Computed values

With GGA-PBEsol, we obtain for a (001)-oriented film of Al (about 10 Å thick, with Ag for the outermost Al) (remark: doubtful) a density of states N(E) averaged over approximately EF ± 0.2 eV of 0.468 states/eV per atom.

With GGA-PBE, we obtain for the (11-20) surface plane of gray antimony (Sb) (13.1 Å film) (remark: doubtful) a density of states N(E) averaged over approximately EF ± 0.2 eV of 0.235 states/eV per atom.

With r²SCAN+D3(BJ), we obtain for a (11-20)-oriented hexagonal antiperovskite NaBa₃N surface (12.5 Å film) a density of states N(E) averaged over approximately EF ± 0.2 eV of 0.760 states/eV per atom.

Calculations on the (110) surface of Ru2FePb (Fm-3m) (11.0 Å film) with GGA-PBE yield a density of states N(E) averaged over approximately EF ± 0.2 eV of 0.983 states/eV per atom, a spin polarisation in the vicinity of the Fermi level of 25.77 % and a largest local magnetic moment (spin contribution) of 3.312 μB.

Calculations on tetragonal MoGe₂ with r²SCAN yield a density of states N(E) averaged over approximately EF ± 0.2 eV of 0.181 states/eV per atom and a mean carrier speed at the Fermi energy of 4.036 10⁵ m/s.

With PBE+D3, we obtain for a (0001)-oriented hcp Cu surface (P6₃/mmc) (10.3 Å film) a density of states N(E) averaged over approximately EF ± 0.2 eV of 0.291 states/eV per atom.

Calculations on a (11-20)-oriented TaWMo surface (P3m1) (4.5 Å film) with rev-vdW-DF2 yield a density of states N(E) averaged over approximately EF ± 0.2 eV of 1.206 states/eV per atom.

Calculations on the (100) surface of rutile MoO2 (P42/mnm) (9.3 Å film) with DFT-LDA yield a density of states N(E) averaged over approximately EF ± 0.2 eV of 0.708 states/eV per atom, a spin polarisation in the vicinity of the Fermi level of 6.68 % and a largest local magnetic moment (spin contribution) of 0.779 μB.

Calculations on a (010)-oriented FeB-type LaSi surface (Pnma) (7.9 Å film) with DFT-LDA yield a density of states N(E) averaged over approximately EF ± 0.2 eV of 0.794 states/eV per atom.

With r²SCAN, we obtain for Ta₂Nb₂C₃ (R3m) a density of states N(E) averaged over approximately EF ± 0.2 eV of 0.262 states/eV per atom.

With GGA-PBE, we obtain for the (11-20) surface of GeSiCSn (R3m) (5.7 Å film) a density of states N(E) averaged over approximately EF ± 0.2 eV of 0.478 states/eV per atom.

Calculations on a (11-20)-oriented HfZrVN₃ surface (P3m1) (4.7 Å film) with r²SCAN (remark: doubtful) yield a density of states N(E) averaged over approximately EF ± 0.2 eV of 0.571 states/eV per atom.

With GGA-PBE, we obtain for a (101)-oriented SrCo₂As₂ surface (I4/mmm) (7.5 Å film) a density of states N(E) averaged over approximately EF ± 0.2 eV of 0.539 states/eV per atom and a largest local magnetic moment (spin contribution) of 0.005 μB.

Calculations on SnPb2SiCGe3 (Amm2) with GGA-PBE yield a density of states N(E) averaged over approximately EF ± 0.2 eV of 0.133 states/eV per atom.

Calculations on the (001) surface of RuNiGe2 (P21) (4.7 Å film) with GGA-PBEsol (remark: doubtful) yield a density of states N(E) averaged over approximately EF ± 0.2 eV of 0.467 states/eV per atom.

Calculations on Ni3Sn-type LaAl₃ (P6₃/mmc) with r²SCAN+D3(BJ) (remark: doubtful) yield a density of states N(E) averaged over approximately EF ± 0.2 eV of 0.292 states/eV per atom.

Calculations on a (110)-oriented film of NaTl (about 8 Å thick, with Pb for the outermost Na) with DFT-LDA (remark: doubtful) yield a density of states N(E) averaged over approximately EF ± 0.2 eV of 0.467 states/eV per atom.

With GGA-PBE, we obtain for the (100) surface of HfTiGe2Si2 (C2) (6.6 Å film) a density of states N(E) averaged over approximately EF ± 0.2 eV of 0.596 states/eV per atom.

With GGA-PBE, we obtain for a (11-20)-oriented YCd₂ surface (P6/mmm) (5.0 Å film) a density of states N(E) averaged over approximately EF ± 0.2 eV of 1.233 states/eV per atom.

Calculations on the (100) surface of WTiO4 (Cmmm) (10.0 Å film) with GGA-PBE yield a density of states N(E) averaged over approximately EF ± 0.2 eV of 0.486 states/eV per atom.

With GGA-PBEsol, we obtain for a (010)-oriented Pt₂AuAg surface (C2/m) (5.6 Å film) a density of states N(E) averaged over approximately EF ± 0.2 eV of 0.857 states/eV per atom.

With GGA-PBE, we obtain for a (110)-oriented MnNiAl₂ surface (P4/mmm) (7.8 Å film) a density of states N(E) averaged over approximately EF ± 0.2 eV of 0.531 states/eV per atom, a spin polarisation in the vicinity of the Fermi level of -17.65 % and a largest local magnetic moment (spin contribution) of 2.671 μB.

Calculations on NiAl3 (P21/m) with PW91 yield a density of states N(E) averaged over approximately EF ± 0.2 eV of 0.391 states/eV per atom.

Calculations on a (100)-oriented C49 TiSi₂ surface (Cmcm) (3.5 Å film) with DFT-LDA yield a density of states N(E) averaged over approximately EF ± 0.2 eV of 1.191 states/eV per atom.